Calculated properties

compound  symmetry  case  method  remark  result
elementary step CH3CH2I* → C2H5* + I* on CO-covered Ru(0001) with 9.8 preadsorbed CO per nm²  -  slab area 1.02 × 10⁻¹⁴ cm² per cell  harmonic transition-state theory on r²SCAN+rVV10//rev-vdW-DF2  the same calculation in rev-vdW-DF2 missed its lab check on clean surfaces' barriers; any barrier to entering the layer is left out  log10 of the unblocked reaction probability per gas-surface encounter at 300 °C (no blocking by the layer) 0.0
an extra S atom in amorphous Ta36Si14N50  -  in one cell, at the most stable site, with nearby atoms Si 2.13, Ta 2.48, Ta 2.64, Ta 2.67 Å away, without zero-point energy  DFT (r2SCAN)  not checked against measurements; a most stable site has a host atom moved to another place, and a lower one may have been missed; a learned potential made the glass  energy of solution per solute atom at the most favorable site with respect to gas-phase triplet S2 -1.80 eV
MgO  Fm-3m  Na on Mg's site next to Sc on Mg's site, charge 0, atom: O with 4 Mg at 2.03 to 2.14 Å, 1 Sc at 2.08 Å and 1 Na at 2.24 Å, 2.1 Å from the defect  r²SCAN ΔSCF  such values missed their lab check  binding-energy shift of the O 1s photoemission peak from its position in the defect-free material -0.04 eV; initial-state O 1s binding-energy shift with respect to the pristine crystal 0.16 eV; core-hole screening component of the oxygen 1s XPS chemical shift vs. the defect-free crystal -0.20 eV
outdiffusion of phosphorus at the NbSi2(10-12) surface with Si termination  -  1.0 P atoms/nm², from the most stable subsurface site within 2.15 Å of the surface to the most stable surface site  r²SCAN+rVV10 on rescaled rev-vdW-DF2 geometries  not checked against measurements; a host atom moved far off its site; metastable, as a structure with a displaced host atom lies over 1 eV lower; the saddle leads to a state with a displaced host atom  Ea (overall, without ZPE) 0.00 eV
wurtzite gallium nitride  P63mc  N antisite on the Ga site (NGa), charge -2, spin 1, about C1 symmetry, nucleus: Ga with 4 N at 1.91 to 1.93 Å, 1.91 Å from the atom with the most spin  hybrid DFT (HSE06)  the state is in doubt; the ground state is unsure; the isotropic part lacks core polarization  ⁶⁹Ga isotropic hyperfine coupling 178 MHz; ⁶⁹Ga anisotropic hyperfine parameter b (A∥ = a + 2b) 16.1 MHz
bixbyite In2O3  Ia-3  Al on In's site next to Al on In's site, charge +1, spin 1/2, on the In site with 6 O at a mean 2.18 Å and the In site with 6 O at a mean 2.19 Å, about C1 symmetry, nucleus: Al with 5 O at 1.84 to 1.95 Å, part of the defect, 2.85 Å from the atom with the most spin  hybrid DFT (HSE06)  the isotropic part lacks core polarization  ²⁷Al isotropic hyperfine coupling constant -2.96 MHz; b(²⁷Al) = (A∥ − A_iso)/2 0.52 MHz
reaction Cu(hfac)(cod)* + H* → Cu(cod)* + Hhfac* on Al-terminated θ-CuAl2(001) precovered with 13.7 H per nm²  -  1.83 nm² cell, Hhfac: hexafluoroacetylacetone (enol), cod: 1,5-cyclooctadiene, hfac: hexafluoroacetylacetonate  RPBE//rev-vdW-DF2  the surface itself rearranges; the layer rearranges into a higher form than its reference, and a lower one may exist; may include a further rebuilding of the surface; the clean surface was searched harder than the layer; only an estimate, as no saddle converged; it binds differently on the clean surface; the clean surface's cell may differ in width; the clean surface's value is doubtful  transition-state energy relative to that on the clean surface, both referenced to the gas phase 1.23 eV
bare InP(110)  -  Cl atom (in Cl3Si; bonded to Si; Cl-Si 2.03 Å; one of 4 alike) of the adsorbed product of the step Si2Cl6 → SiCl3* + SiCl3* (SiCl3 = trichlorosilyl), coverage 0.68 per nm²  r²SCAN ΔSCF on r²SCAN+rVV10 geometries  its lab check passed, but had no case like this; the product may have lower forms  EB(Cl 2p3/2) (adsorbate-free surface E_vac = 0, calibrated to one experimental line) 205.11 eV
reaction Ir(cod)Cp(g) + 69/2 O3(g) → Ir(s) + 13 CO2(g) + 69/2 O2(g) + 17/2 H2O(g)  -  cod: 1,5-cyclooctadiene  RPBE//rev-vdW-DF2  this method missed its lab check, putting depositions too far uphill  reaction energy (electronic) -122.45 eV; free energy change of the reaction at 200 °C, 1 bar of each gas -136.29 eV; free energy change of the reaction at 300 °C, 1 bar of each gas -139.31 eV; free energy change of the reaction at 400 °C, 1 bar of each gas -142.24 eV
N2H4 adsorbed on bare Ta(110)  -  coverage 0.81 per nm², intact  RPBE  the same calculation in r2SCAN+rVV10 missed its lab check  Ead (negative values indicate attraction to the surface) -0.97 eV
SiO2(101) surface in the α-cristobalite phase with a silanol number of 4.9 OH/nm² (single silanols)  -  etch step (*O)SiF3 + ClF3(g) → *OClF2 + SiF4(g) (ClF3 breaking the last Si-O back bond; once the site has reacted with 2 HF), simulation box with 1.63 nm² in-plane area  HSE06-D3(BJ)//r²SCAN+rVV10  -  computed thin-slab energy gap before the reaction step, taking surface states into account 7.73 eV; E_HOMO − E_vac of the slab before reaction -9.20 eV; E_LUMO − E_vac of the slab before reaction -1.47 eV; computed thin-slab band gap including surface states after the reaction step and removal of any gaseous product 4.99 eV; highest occupied energy level of the slab relative to vacuum after the reaction step and removal of any gaseous product -9.34 eV; slab LUMO energy vs. vacuum after reaction, with any gas-phase product removed -4.35 eV
amorphous GaZnO_x (Ga/Zn = 1/1)  -  O atom (bonded to 2 Ga and 1 Zn; 2.85 Å from the defect) at an O vacancy (charge +2; the missing O was bonded to 2 Ga and 1 Zn; nearest metals Ga at 1.7 Å, Ga at 2.0 Å, Zn at 2.3 Å, Ga at 2.6 Å and Ga at 2.7 Å)  DFT (r2SCAN)  such values missed their lab check; a learned potential made the glass  C_Q(¹⁷O) 5.80 MHz; EFG asymmetry parameter η 0.27
(111) face of bare platinum  -  ordered monolayer of the phosphonic acid C12H24F3O3P (R-PO(OH)2 → RPO3H* + ½ H2, R = 12,12,12-trifluorododecyl), coverage 3.75 molecules nm⁻², 1 per surface cell  rev-vdW-DF2  not checked against measurements  energy of reaction per attached molecule starting from the unfunctionalised substrate and the gas (negative if downhill) -1.79 eV; area-normalized reaction energy with respect to the uncoated substrate and the vapor (negative values favorable) -6.7 eV/nm²; φ (uncoated substrate) 5.99 eV
one extra Ti atom in 7% F fluorosilicate glass (SiOF)  -  charge q = +1, EF − E_VBM = Eg/2, mean of the per-cell minimum-energy sites  DD-PBE0 on r²SCAN geometries  not checked against measurements; the glass is a bond-switching model  solution energy relative to a free Ti atom -3.23 eV
(0001)-oriented β-Si3N4 with surface concentrations of 6.0 × 10¹⁴ NH2/cm² and 6.0 × 10¹⁴ NH/cm²  -  C atom (in C4H12N2Si; bonded to 2 H and N) of the adsorbed product of the step N-SiH(NMe2)2* + H → N-SiH(NMe2)(NMeCH2)* + H2 (earlier: SiH(NMe2)3 binds at N-H and loses NMe2 as HNMe2), surface concentration Γ = 0.67 nm⁻²  HSE06 ΔSCF on r²SCAN+rVV10 geometries  not checked against measurements; the product may have lower forms; less sure, as electrons probably drifted into a level that the hole pulls down; about the mean of a spin-split line  shift in carbon 1s binding energy from that of carbon bonded to 3 H and N in tris(dimethylamino)silane vapour -2.32 eV
Ga dangling bond (backed by two As and one O) with added SH near the interface of Al2O3 on Ga-terminated GaAs(001)  -  0.7 Å inside GaAs from interface 1, the cation-terminated top GaAs (001) surface capped by Al2O3  hybrid DFT (HSE06)  one site in one model; the site was built around H, so may be tight; a lower structure may be missing; the passivant also bonds to other atoms; not checked against measurements  free-radical SH binding energy (positive for binding), total charge 0 unchanged 2.66 eV; energy released on binding a free SH radical, EF at the VBM of GaAs 1.51 eV; energy to remove the bound SH as a free radical, with EF at mid-gap of GaAs 2.14 eV; SH binding energy (positive = bound), free-radical reference, Fermi level at the bottom of the GaAs conduction band 2.52 eV
Mo3Si  Pm-3n  Cd migration by the vacancy mechanism, on Mo's site, paired with a vacancy of Mo  DFT (r2SCAN)  this method missed its lab check; an upper bound  diffusion activation energy at constant vacancy concentration 1.97 eV
bare β-Ga2O3(010)  -  ordered monolayer of the amine C8H19N (R-NH2 → RNH2*, R = octyl), 1.46 molecules per nm², 1 per cell  BEEF-vdW on rev-vdW-DF2 geometries  this kind of calculation missed its lab check; such changes were mostly too negative  work function shift relative to the uncoated surface, from the vacuum potential step in the absence of band bending -1.14 eV
shorted FeCAP made of (001)-oriented Pca21 Hf0.5Zr0.5O2 and (111)-oriented, tantalum-terminated TaN electrodes  -  8 cation planes thick, ordered alloy, rock-salt TaN strained to fit the film, abrupt single-domain model, polarization counted from cubic fluorite, with 1/2 O removed for each outermost cation at its top interface  TASK on r²SCAN+rVV10 geometries  not checked against measurements; an electrode reconstructed  up-minus-down polarization difference in n-type SBH, averaged over both electrodes -0.91 eV
amorphous InZnO_x (In/Zn = 1/5)  -  O atom (bonded to 4 Zn; 2.98 Å from the defect) at interstitial H (charge +1; as a hydroxyl; nearest metals Zn at 2.3 Å, Zn at 2.4 Å, Zn at 2.5 Å, Zn at 2.6 Å and Zn at 3.1 Å)  LAK on r²SCAN geometries  such values missed their lab check; a learned potential made the glass  C_Q(¹⁷O) 2.48 MHz
amorphous In-Ga oxide (In:Ga = 1:2)  -  O atom (neighbours Ga at 1.87 Å (which has 4 O), In at 2.06 Å (7 O), In at 2.18 Å (6 O); 3.84 Å from the defect) at an O vacancy (charge 0; the missing O was bonded to 1 In and 2 Ga; nearest metals Ga at 1.5 Å, In at 1.5 Å, Ga at 2.5 Å, Ga at 3.3 Å and In at 3.4 Å)  LAK with a full core hole on r²SCAN geometries  such values missed their lab check; a learned potential made the glass  oxygen K-edge absorption threshold shift ΔE relative to the same atom in the absence of the defect -0.25 eV; O K-edge XANES centroid shift (same atom, with defect minus without) -0.06 eV
4H-silicon carbide  -  C–Cl complex (CSi–ClC), hexagonal C site plus cubic (k) Si site, M(q = +1) = 0 μ_B, M(q = 0) = 1 μ_B  HISS  this method missed its lab check  (+/0) donor level above the valence band 3.00 eV; (+/0) donor level below the conduction band 0.68 eV
luzonite Ga0.75Al0.25As  P-43m  K-on-Ga substitution (KGa), ordered alloy  hybrid DFT (HSE06)  -  closest potassium–arsenic distance, charge state -2 2.90 Å; off-centre displacement of the K atom at charge -2 0.84 Å
gaseous Co(C2Me2)(CO)2(NO)⁺  -  doublet, cation of: (2-butyne)dicarbonyl(nitrosyl)cobalt  ωB97X-D3(BJ)  -  charge on the Co atom from Hirshfeld population analysis (HPA) 0.17 e; Hirshfeld charge on the 2-butyne ligand 0.33 e; lowest CO ligand charge (Hirshfeld) 0.17 e; most positive Hirshfeld fragment charge of any coordinated CO 0.19 e; Hirshfeld charge on the nitrosyl ligand 0.14 e; Hirshfeld spin population ρ_spin(Co) 1.75
decomposition of adsorbed Mo(acac)3 to adsorbed Mo(acac)2 and adsorbed acetylacetonate on the molybdenum (110) surface precovered with 24.0 boron atoms per square nanometer  -  1.75 nm² cell, acac: acetylacetonate  harmonic transition-state theory on r²SCAN+rVV10//rev-vdW-DF2  the same calculation in rev-vdW-DF2 missed its lab check on clean surfaces' barriers; the search may have missed a lower arrangement of the layer; DFT didn't follow the whole path; may be too fast, as any rise to the separated fragments isn't counted  log10 k_fwd (s⁻¹) at 200 °C 12.0; log10 k_fwd (s⁻¹) at 300 °C 12.6; log10 k_fwd (s⁻¹) at 400 °C 13.1; log10 of the reaction probability per gas-surface collision at 300 °C 0.0
corundum (alumina)  -  N–vacancy complex (NO–VO), total spin moment of 0 μB in the +1 charge state and 1 μB in the 0 charge state  hybrid DFT (HSE06)  from an extrapolated curve; such barriers missed their lab check, and real ones can be far lower  classical electron-capture energy barrier from the crossing of the configuration-coordinate curves, initial charge +1 1.15 eV
hexagonal boron nitride  -  Al–Be complex (AlB–BeB), at the measured lattice, charge +1, spin 1, about C1 symmetry, nucleus: Be with 3 N at 1.55 to 1.58 Å, part of the defect, 1.58 Å from the atom with the most spin  hybrid DFT (HSE06)  -  isotropic part of the beryllium-9 hyperfine coupling tensor 4.53 MHz; axial component b of the beryllium-9 hyperfine tensor (A∥ = A_iso + 2b) -0.77 MHz; ⁹Be nuclear quadrupolar coupling constant CQ 2.20 MHz; EFG asymmetry parameter η 0.33; atomic spin population (Voronoi partitioning) 0.001 electrons; spin-up minus spin-down s occupation in the atom's PAW sphere -0.007 electrons
amorphous GaZnO_x (Ga/Zn = 1/5)  -  Zn atom (bonded to 3 O; to 4 O without the defect; 3.14 Å from the defect) at an O vacancy holding one H (charge -1; as H on metal; the missing O was bonded to 1 Ga and 2 Zn; nearest metals Ga at 1.5 Å, Zn at 1.5 Å, Zn at 1.9 Å, Zn at 3.1 Å and Zn at 3.2 Å)  LAK on r²SCAN geometries  such values missed their lab check; a learned potential made the glass; it may ionize in a larger cell; metals trap two of the electrons, and in HSE06 such forms are almost never as stable as charge +1  ⁶⁷Zn quadrupolar coupling constant C_Q 48.1 MHz
trigonal ditungsten carbide  P-31m  V_C–N complex, lowest-energy C site, N coordinated to 6 W  DFT (r2SCAN)  not checked against measurements; the lowest interstitial has a host atom off its site, which may take a high barrier to reach; in the undisturbed crystal it would dissolve less, bind to vacancies more strongly and perhaps move faster; includes the vacancy's move to another kind of site  binding energy of interstitial nitrogen to the vacancy excluding ZPE (positive for attraction) 1.14 eV; binding energy Eb between the vacancy and the N interstitial (zero-point vibrations included, positive if binding is favourable) 1.13 eV
zinc blende gallium arsenide  F-43m  N–vacancy complex (NAs–VAs), charge +3, Cs symmetry, local vibrational mode: the 3rd highest of 3  PBEsol at r²SCAN's lattice  -  harmonic frequency calculated in the 64-atom host supercell with one k-point 388 cm-1
SiH4* → SiH3* + H* on the Ni-terminated (100) surface of δ-Ni2Si (b < a < c setting) with 5.7 CO/nm² preadsorbed  -  slab area 1.05 × 10⁻¹⁴ cm² per cell  harmonic transition-state theory on rev-vdW-DF2  this method missed its lab check on clean surfaces' barriers; the layer rearranges into a higher form than its reference, and a lower one may exist; no saddle was found on the path  log10(k_rev/s⁻¹) at 300 °C, per site at unit coverages 13.1; log10 of the unblocked reaction probability per gas-surface encounter at 300 °C (no blocking by the layer) 0.0
anatase TiO2 with 1 Be for Ti and 2 Sb for Ti in 16 formula units  -  lowest arrangement found, stress-free, space group P1  r²SCAN+rVV10  not checked against measurements  shortest crystallographic axis length 3.798 Å; intermediate lattice parameter 3.801 Å; longest lattice parameter 9.558 Å; unit-cell volume per formula unit (V/Z) 34.49 Å3; maximum atomic displacement from ideal positions 0.88 Å